Calculated properties

optB88-vdW//rev-vdW-DF2 predicts that the elementary step Me-amd_ads + H2O_ads → HMe-amd_ads + OH_ads on the (111) facet of Cu (HMe-amd: N,N'-dimethylacetamidine, Me-amd: N,N'-dimethylacetamidinate) (remark: the same calculation in rev-vdW-DF2 missed its lab check) has an activation barrier from the separately adsorbed reactants of 0.11 eV. transition-state theory on r2SCAN+rVV10 predicts that the etch step (*Si)2(*SiH)GeF + HF(g) → (*Si)2GeF2 + *SiH2 (HF breaking the Ge-Si dimer bond) on Si0.5Ge0.5(100)-(2×1), with one H on each dimer atom (at a site where one Ge atom starts bonded to F at 1.76, Si at 2.40, Si at 2.41, Si at 2.45 Å, 1.22 nm² cell) (remark: this method missed its lab check on barriers; one random arrangement of the alloy) has a log10 of the rate of crossing the barrier in s⁻¹ (from the gas at 1 Torr, per free site, 25 °C) of -14.4, a log10 of the rate of crossing the barrier in s⁻¹ (from the gas at 1 Torr, per free site, 250 °C) of -6.9, a log10 of the rate of crossing the barrier in s⁻¹ (from the gas at 1 Torr, per free site, 600 °C) of -2.7, a log10 of the rate constant of crossing the barrier in s⁻¹ (from the adsorbed state, 25 °C) of -12.1, a log10 of the rate constant of crossing the barrier in s⁻¹ (from the adsorbed state, 250 °C) of -1.5 and a log10 of the rate constant of crossing the barrier in s⁻¹ (from the adsorbed state, 600 °C) of 4.2. DD-PBE0 on HSE06 geometries gives the V_O-Ti_Hf associate in monoclinic hafnium oxide (charge 0, spin 1, on the O site with 3 Hf at a mean 2.08 Å, about C1 symmetry, nucleus: Hf with 6 O at 2.01 to 2.24 Å, 3.35 Å from the atom with the most spin) a net spin on the atom (in its Voronoi cell) of 0.172 electrons. r2SCAN gives the Mg_Si-Ge_Si associate in alpha-quartz silica (q = -2) a Bader charge of O (one atom 3.1 Å from the defect's centre, the higher in value of 2 sorts there) of -1.49 e, a Bader charge of Si (mean over 2 atoms 3.5 Å from the defect's centre) of 3.24 e, a Bader charge of O (one atom 3.7 Å from the defect's centre) of -1.63 e, a Bader charge of Si (one atom 3.8 Å from the defect's centre) of 3.23 e, a Bader charge of Si (one atom 3.9 Å from the defect's centre) of 3.25 e and a Bader charge of Si (one atom 4.0 Å from the defect's centre) of 3.23 e. r2SCAN+rVV10//rev-vdW-DF2 predicts that C2H2 on Co/Si-terminated CoSi(100) (remark: the same calculation in rev-vdW-DF2 missed its lab check; the slab's lower magnetic state isn't used) has an adsorption energy (negative if bound) of -2.26 eV and a formation energy (against CH4(g) and H2(g)) of 2.65 eV. r2SCAN+rVV10 predicts that the reaction Si-H + NH3 → Si-NH2 + H2 of one molecule with one Si-H bond in hydrogenated amorphous silicon nitride (SiN:H) with 20% H (modelled as Si44N62H26) (at one 1.48 Å bond picked as typical, with the attacked Si bonded to H at 1.48, N at 1.73, N at 1.74 and N at 1.81 Å, and the leaving H to 1 Si) (remark: barely checked against measurements; the glass is a bond-switching model; probably about 0.2 eV too low, to judge by coupled cluster on molecules) has an activation barrier (from the molecule's lowest state beside the bond) of 2.02 eV. rev-vdW-DF2 gives CHCCHC(C)CHC adsorbed on Ru(10-11) a shortest bond from adsorbate C to surface Ru of 2.07 Å and a longest C-C bond length within the adsorbate of 1.49 Å. r2SCAN+rVV10 gives a free-standing (110) film of 5 cation layers cut from polar orthorhombic (Pca21) Hf0.5Zr0.5O2 (polar axis c, Hf and Zr in alternate planes, bare) (remark: not checked against measurements) a spacing between cation layers 1 and 2 (counted from the face with the higher vacuum level) of 1.892 Å, a spacing between cation layers 2 and 3 (counted from the face with the higher vacuum level) of 1.588 Å, a spacing between cation layers 3 and 4 (counted from the face with the higher vacuum level) of 2.181 Å and a spacing between cation layers 4 and 5 (counted from the face with the higher vacuum level) of 1.323 Å. harmonic transition-state theory on optB88-vdW//rev-vdW-DF2 gives the dissociation of adsorbed CH3C(CH2)O into adsorbed CH3C(CH)O and H on the N/Ti-terminated TiN(100) surface (remark: the same calculation in rev-vdW-DF2 missed its lab check on barriers) a log10 of the forward rate constant in s⁻¹ (200 °C) of -1.2, a log10 of the forward rate constant in s⁻¹ (300 °C) of 1.2, a log10 of the forward rate constant in s⁻¹ (400 °C) of 2.9 and a log10 of the backward rate constant in s⁻¹ (300 °C, per site at unit coverages) of 8.7. r2SCAN on HSE06 geometries predicts that the H_i-N_O associate in bixbyite indium oxide (No. 206) (charge +1, spin 1/2, about C1 symmetry, nucleus: O with 4 In at 2.12 to 2.23 Å, 2.89 Å from the atom with the most spin) (remark: this charge is never the stable one; in a test radical the isotropic part was over 25% off the all-electron value) has an isotropic ¹⁷O hyperfine coupling a of -9.17 MHz and an axial ¹⁷O hyperfine coupling b (A∥ = a + 2b) of -8.11 MHz. harmonic transition-state theory on optB88-vdW//rev-vdW-DF2 predicts that the reaction Ti(CH3CH(CH3)O)4* → Ti(CH3CH(CH3)O)3* + CH3CH(CH3)O* on Al-terminated γ-TiAl(110) (remark: the same calculation in rev-vdW-DF2 missed its lab check on barriers) has a log10 of the forward rate constant in s⁻¹ (200 °C) of 4.9, a log10 of the forward rate constant in s⁻¹ (300 °C) of 6.4, a log10 of the forward rate constant in s⁻¹ (400 °C) of 7.5, a log10 of the backward rate constant in s⁻¹ (300 °C, per site at unit coverages) of 6.1 and a log10 of the reaction probability per collision from the gas (300 °C) of 0.0. r2SCAN gives ZnO (P63mc) at a doping level of 1.2×10²¹ cm⁻³ (2.78% substitution of O by F) (periodically repeated neutral dopants, lattice constants fixed at the undoped r2SCAN values) (remark: not checked against measurements) a change from spin-orbit coupling in the Fermi level's depth in the band (undoped host with as many electrons in rigid bands) of 0.001 eV. PBEsol ΔSCF on r2SCAN+rVV10 geometries gives a surface Mo atom (bonded to O and 10 Mo, and to S of the adsorbate; 1.1 Å below the adsorbate-free surface's top heavy atom) beside reacted BuSH (split into C4H9S (on Mo) and H (on Mo)) on Mo(110), with half a layer of O in threefold hollows (2×1) (coverage 0.89 per nm²) (remark: its lab check passed, but had no case like this; other products may be lower) a core-level Mo 3d5/2 binding energy (from the Fermi level, calibrated to one measured line) of 228.07 eV and a core-level Mo 3d5/2 binding-energy shift (relative to the substrate's own line) of 0.17 eV. DD-RSH-CAM predicts that Zr on Al's site in wurtzite AlN (P63mc) (remark: this method missed its lab check on levels) has a zero phonon line (hole capture at charge 0) of 5.20 eV, a relaxation energy (hole capture at charge 0) of 0.84 eV, a mean phonon energy (hole capture at charge 0) of 81 meV, a lower bound on the Huang Rhys factor (hole capture at charge 0) of 10.3, a classical barrier to nonradiative capture (hole capture at charge 0) of 5.69 eV and an emission peak if radiative (hole capture at charge 0) of 4.36 eV. r2SCAN gives an interstitial O2 molecule in a-InGaZnO of composition In:Ga:Zn = 10:1:1 (charge -1, as a superoxide ion, with O bonded to In at 2.30 Å, Zn at 2.33 Å, In at 2.35 Å, and O bonded to Zn at 2.13 Å, In at 2.25 Å) (remark: a learned potential made the glass) a O-O bond length of 1.333 Å, a highest harmonic wavenumber of the defect's atoms, with the host held of 1077 cm-1 and a mean Bader charge of that O of -0.42 e. LAK gives LiNi2Si (No. 225) (at the r2SCAN equilibrium geometry) a product ρλ of resistivity and mean free path (constant mean free path) of 6.38 ×10⁻¹⁶ Ω m². r2SCAN+rVV10 gives substitutional Cl on the Se site in freestanding 2H-MoSe2 monolayer (remark: a lower bound, as the guest's own compounds aren't counted; not checked against measurements) a formation energy when neutral (Mo-rich, with Cl from Cl2 gas) of -0.34 eV and a formation energy when neutral (Se-rich, with Cl from Cl2 gas) of 0.68 eV. r2SCAN predicts that the point defect Ir_i in 4H-silicon carbide (total spin moment of 1 μB in the 0 charge state and 0 μB in the -1 charge state) (remark: this method missed its lab check) has a transition level above valence band (0/-1) of 1.61 eV and a transition level below conduction band (0/-1) of 1.00 eV. r2SCAN+rVV10//rev-vdW-DF2 gives the elementary step RhO(CH2CHCH2)* + * → RhO* + CH2CHCH2* on Rh(211) (remark: this method puts whole depositions too far uphill; the slab's lower magnetic state isn't used) a reaction energy (each species adsorbed separately) of -0.36 eV. PBEsol (partly with r2SCAN force constants) + T-matrix and Boltzmann transport predicts that the point defect H_O in rutile tin dioxide (No. 136) (charge +1, defect conc. 1E20 cm-3, w/o free-carrier scattering) (remark: the same calculation in r2SCAN missed its lab check on dopants that give free carriers; the defect's scattering is probably a little low; rough, as a distortion around the defect is nearly unstable) has a mean phonon-defect scattering rate (1.5 THz) of 19 ns⁻¹, a mean phonon-defect scattering rate (2 THz) of 130 ns⁻¹, a mean phonon-defect scattering rate (3 THz) of 49 ns⁻¹, a mean phonon-defect scattering rate (4 THz) of 40 ns⁻¹, a mean phonon-defect scattering rate (6 THz) of 40 ns⁻¹ and a mean phonon-defect scattering rate (8 THz) of 43 ns⁻¹. r2SCAN+rVV10 predicts that the etch step *NH + HCl(g) → Cl (on 1 Si) + *NH-H (HCl splitting its H-Cl bond; once the site has reacted with 1 HCl) on clean (0001) face of beta-Si3N4 (A_cell = 1.50 nm²) (remark: the surface is metastable, as it has a lower form) has a zero-point correction to the adsorption energy before reaction of 0.06 eV and a zero-point correction to the reaction energy (from the separated reactants to the product) of 0.20 eV. r2SCAN+rVV10//rev-vdW-DF2 gives CNH on the Al-terminated (001) surface of θ-phase CuAl2 (remark: the same calculation in rev-vdW-DF2 missed its lab check) a formation energy (against CH4(g), NH3(g) and H2(g)) of 2.21 eV. PBEsol on rescaled r2SCAN geometries predicts that a freestanding (100) thin film (t = 0.5 nm) of tantalum phosphide (No. 109) (3 monolayers) has a density of states at the Fermi level of 0.739 states/(eV atom). r2SCAN-D4//ωB97X-D3(BJ) predicts that the gas-phase dissociative ionization e⁻ + WFCl5 → WFCl4⁺ + Cl + 2 e⁻ (remark: not checked against measurements) has a thermochemical threshold energy at 0 K of 10.94 eV. r2SCAN predicts that fluorine interstitial migration in AlN2Ti (No. 141) (at rest F takes a site of N and pushes that atom out, at the highest saddle for diffusion in three dimensions, F next to 1 Al and 1 Ti and 2 N) has a vibrational energy ħω of F in the fixed host (lower of two modes across the path) of 72 meV and a vibrational energy ħω of F in the fixed host (higher of two modes across the path) of 98 meV. ωB97M-V//ωB97X-D3(BJ) gives gaseous TaH2 (name: tantalum dihydride) (remark: a ground state's spin is unsure) a change in the cation's energy on relaxing from the neutral's geometry of -0.16 eV. r2SCAN+rVV10 on r2SCAN geometries predicts that interstitial Mo in amorphous SiO2 (q = +2, EF = Eg/2 above the VBM, average of the lowest-energy sites of all cells) (remark: not checked against measurements; a learned potential made the glass) has a solution energy (against bulk Mo) of 4.95 eV and a solution energy (against a free Mo atom) of -1.03 eV. LAK on r2SCAN geometries gives an O atom (bonded to 2 In and 1 Zn; 3.16 Å from the defect) at an O vacancy (charge +2; the missing O was bonded to 1 In and 2 Ga; nearest metals Ga at 1.9 Å, Ga at 2.2 Å, In at 2.7 Å, Ga at 3.2 Å and Zn at 3.5 Å) in amorphous InGaZnO4 of low density (5.24 g/cm³) (remark: such values missed their lab check; a learned potential made the glass) a quadrupole coupling C_Q of ¹⁷O of 5.13 MHz. rev-vdW-DF2//r2SCAN+rVV10 gives the reaction N(g) → N(surface) on initially bare NiAl(110), after adsorbing 17.3 N per nm² (0.92 nm² cell) (remark: r2SCAN+rVV10 missed its lab check; a rebuilt layer, which a real surface needn't reach) a mean reaction energy (from zero up to this coverage) of -5.63 eV. PBE0-D3(BJ)//ωB97X-D3(BJ) gives the gas-phase ion-pair formation e⁻ + Sn(vinyl)2 → Sn(vinyl)⁺ + C2H3⁻ + e⁻ (remark: not checked against measurements) a thermochemical threshold energy at 0 K of 8.94 eV. one-shot HSE06 on r2SCAN+rVV10 orbitals and geometries gives a free-standing (001) slab of polar orthorhombic (Pca21) ZrO2 with 4 cation layers (polarized along c, with OH⁻ and H⁺ bound to the positive and negative surfaces respectively, each at a coverage of 1 per 27 Å²) (remark: not checked against measurements; rough, as the bare film leaves this phase) an energy change from the bare film (per pair of charges put on the faces, taking up H2O, negative if favorable) of -0.517 eV. r2SCAN gives a Ga atom (neighbours O at 1.82, 1.83, 1.86 and 1.91 Å; nearest metal Zn at 3.00 Å) in amorphous In-Ga-Zn-O (In:Ga:Zn = 2:2:1) (no defects, quench #8) (remark: not checked against measurements; a learned potential made the glass) an initial-state Ga 1s binding-energy shift (relative to its element's mean in the defect-free film) of 0.10 eV.